Simulation summary

- gallium vanadate (GaVO$_{4}$) (space group Cmcm): PBEsol+U polycrystalline shear wave velocity 3.624 km s⁻¹, Θ$_{D}$ (elastic) 531.2 K
- SnPb$_{2}$SiO$_{8}$ (space group Cmmm): mBJ calculated energy gap 1.16 eV
- HfPbO4 (space group Pmmm), on the lattice of HfSnO4: mBJ calculated energy gap 2.37 eV
- TiNbSi2 (space group Immm): HSE12+SOC calculated energy gap 0.00 eV
- Y$_{2}$MnFe$_{3}$Al$_{4}$C$_{2}$ (space group Fmmm): DFT-PBEsol near-Fermi-level density of states (DOS, window half-width ≈ 0.4 eV) 0.630 states/eV per atom
- Sc$_{4}$Zr (space group I4/m): hybrid DFT (HSE06) lowest optical-branch frequency at the BZ center (negative for an imaginary mode) 95.18 cm^-1
- In5Ge (space group Cmmm), on the lattice of In5Sn: hybrid DFT (HSE06) calculated energy gap 0.00 eV
- ZrAuZn$_{4}$ (space group P6/mmm): DFT (r2SCAN) ρλ product along [001] 8.855 10⁻¹⁶ Ω m²
- Ta$_{3}$SnPb$_{2}$Se$_{6}$ (space group P$\bar{6}$2m): PET-MAD-S 1.6 (machine-learned potential) K$_{0}$ 56 GPa
- Cs$_{3}$KH$_{4}$O$_{4}$ (space group P1): SevenNet-0 (machine-learned potential) average volume per atom 18.3 A^3/atom
- Mg$_{2}$TaN$_{3}$ (space group C2/m): optB86b-vdW electron effective mass m* 0.40 m₀
- TaW$_{4}$ (space group I4/mmm): EAM (force field) elastic constant C$_{44}$ 143.7 GPa, Hill-averaged Poisson ratio 0.293, longitudinal wave velocity of the polycrystalline aggregate 4.955 km s⁻¹, polycrystalline shear wave velocity 2.683 km s⁻¹, Θ$_{D}$ (elastic) 352.3 K; vs lab value: Ta0.20W0.80 (alloy, A2 (bcc), Im-3m): Debye temperature = 354 K (calorimetric, low-temperature limit)
- MgAlGaO4 (space group Imma): AM05 calculated energy gap 3.99 eV
- tetragonal molybdenum dioxide: DFT-PBEsol near-Fermi-level density of states (DOS, window half-width ≈ 0.2 eV) 0.539 states/eV per atom, spin polarization near E$_{F}$ 36.53 %
- tetragonal BaPdGeSi2 (space group I4mm): mBEEF ΔH$_{f}$ -0.49 eV/atom
- Ca$_{4}$GaSn (space group P4/mmm): PET-MAD-S 1.6 (machine-learned potential) elastic constant C$_{44}$ 11.80 GPa, Hill-averaged Poisson ratio 0.269, longitudinal wave velocity of the polycrystalline aggregate 4.160 km s⁻¹, polycrystalline shear wave velocity 2.339 km s⁻¹, Θ$_{D}$ (elastic) 237.2 K
- Sr$_{2}$PtSe (space group P4/mmm), constrained to the Ba$_{2}$PtSe lattice: hybrid DFT (HSE06) calculated minimum vertical band gap 1.739 eV
- SrPdAg4 (space group P-6m2): DFT (r2SCAN) cell length a 5.619 angstrom, c 4.569 angstrom, ρ 8.315 g/cm³, average distance from each atom to its closest neighbor 2.871 angstrom, shortest Sr–neighbor distance in the first coordination shell 3.244 angstrom, first-shell Sr bond distance (max.) 3.621 angstrom
- HfTa$_{2}$V$_{3}$C$_{3}$ (space group P3m1): DFT (r2SCAN) calculated energy gap 0.00 eV
- orthorhombic GeS (space group Pnma), +0.8% uniaxial strain along [001]: r2SCAN+rVV10 first-shell S bond distance (max.) 2.441 angstrom, average lateral strain -0.156 %
- Rh$_{3}$Al (space group I4/mmm), constrained to the Ag$_{3}$Al lattice: DFT (r2SCAN) resistivity–mean free path product in the basal plane 22.75 10⁻¹⁶ Ω m², ρλ product along [001] 20.46 10⁻¹⁶ Ω m²
- Ru$_{4}$NiPdAl$_{4}$ (space group Amm2), ε = -1.5% along [001], all other strain components zero: DFT-PBEsol average distance from each atom to its closest neighbor 2.531 angstrom, shortest Al–neighbor distance in the first coordination shell 2.507 angstrom, first-shell Al bond distance (max.) 2.554 angstrom
- Zr$_{2}$Ti$_{3}$Al (space group R$\bar{3}$m): hybrid DFT (HSE06) (remark: doubtful: it includes the strain energy of another functional's geometry) ΔH$_{f}$ -0.03 eV/atom
- LuFClI (space group R3m): PBEsol+D3(BJ) lowest optical-branch frequency at the BZ center (negative for an imaginary mode) 87.25 cm^-1
- MgHgZn3S5 (space group R3m), on the lattice of CdHgZn3S5: DFT-PBEsol (remark: doubtful) low-frequency dielectric constant 10.7
- Ti$_{2}$Ag$_{3}$ (space group C2/m): EAM (force field) average volume per atom 17.6 A^3/atom
- WCo$_{2}$ (space group Immm): DFT-PBEsol near-Fermi-level density of states (DOS, window half-width ≈ 0.2 eV) 1.287 states/eV per atom, average electron speed at the Fermi level 2.548 10⁵ m/s, spin polarization near E$_{F}$ -28.61 %, largest atomic spin magnetic moment 0.458 μ_B
- V2PtC (space group R3m): DFT (r2SCAN) ΔH$_{f}$ -0.65 eV/atom
- MgHfIrAl (space group F$\bar{4}$3m): DFT-PBEsol near-Fermi-level density of states (DOS, window half-width ≈ 0.2 eV) 0.210 states/eV per atom, average electron speed at the Fermi level 3.132 10⁵ m/s, G$_{Hill}$ 52.66 GPa, E$_{VRH}$ 140.6 GPa, elastic constant C$_{11}$ 166.5 GPa, elastic constant C$_{12}$ 130.2 GPa
- BaZrN$_{2}$ (space group P4/nmm), 4 GPa: BLYP (remark: without LO-TO splitting) highest phonon wavenumber at q = 0 (without LO–TO splitting) 696 cm^-1
- tetragonal PTO (space group P4mm), +1% uniaxial deformation along [100]: GW (G₀W₀@PBEsol) calculated energy gap 3.74 eV
- LuSc$_{2}$InN (space group P4/mmm): BEEF-vdW average volume per atom 18.9 A^3/atom